DFT (LDA) predicts that a (010)-oriented surface of NbMo [Cmmm] (11.5 Å thick layer) has a work function φ of 5.0 eV.